Formula; Space group; System; Functional; Result
YAl3C3; Pnma, no. 62; -; r2SCAN+rVV10; net moment 0.0 μB per atom
KYbP2O7·2H2O; P21/c; -; r2SCAN; energy of formation -2.2 eV per atom
Ta2IrAl3; R-3m, no. 166; -; r2SCAN; net moment 0.0 μB per atom
(21-31) beta-divanadium nitride surface; P-31m, no. 162; -; r2SCAN; work function 3.8 eV
YAlB2O6; C2/c, no. 15; -; HSE06; theoretical band gap 7.8 eV
Sc4TeS4; I4/m; -; r2SCAN; theoretical band gap 0.0 eV
Sr9O8S; P-3m1; -; HSE06; theoretical band gap 3.0 eV
K2Pb2O3; I213, no. 199; neutral missing lead atom, Pb-rich; r2SCAN; defect formation energy 3.6 eV
SnGeTeS; P63mc; -; r2SCAN; energy of formation -0.2 eV per atom
Li3AcAs2; P-3m1, no. 164; -; r2SCAN; energy of formation -1.2 eV per atom
In4N3; P-4m2; -; r2SCAN+rVV10; volume 17 Å³ per atom
NaY3CuAu3Si4; P63/mmc; -; PBEsol; "shear modulus 38 GPa; Young's modulus 99 GPa"
BeAs2O6; C2/c, no. 15; -; r2SCAN+rVV10; "density 3.65 g/cm³; energy above competing phases 43 meV/atom; cohesive energy 4.61 eV/atom"
Ca7CuV4O12; P3m1, no. 156; -; HSE06; energy of formation -2.6 eV per atom
rubidium astatide; Pm-3m, no. 221; -; HSE06; theoretical least direct gap 3.70 eV
ZrTiSe4; P2/m, no. 10; start: HSE06; G0W0 from HSE06; "least direct gap by G0W0 from HSE06 0.89 eV; excess of the least direct gap over the band gap by G0W0 from HSE06 0.20 eV"
BaMo3(OH)S3; P21/m, no. 11; -; HSE06; theoretical band gap 0.1 eV
RuAlSb; Cmce; -; r2SCAN+rVV10; volume 18 Å³ per atom
NaCd2GaTe4; I-42m; -; r2SCAN+rVV10; "density 5.04 g/cm³; cohesive energy 2.69 eV/atom"
Pt2GaO6; P42/mnm; -; r2SCAN; volume 11 Å³ per atom
Fe6CoPd3; C2/m, no. 12; -; r2SCAN; "largest atomic moment 3.12 μB; magnetisation 1.82 T; size of the spin polarisation at Fermi level 59 %; lead of parallel spins over the best other order 29.4 meV per magnetic atom"
(10-10) V5Mn4Fe surface; R-3m, no. 166; -; r2SCAN; surface energy 2.5 J/m²
Ni18ZnGa11Al6; Pm, no. 6; -; r2SCAN; energy of formation -0.5 eV per atom
BiGeBO5; P31, no. 144; neutral missing oxygen atom, O-rich; r2SCAN; defect formation energy 2.9 eV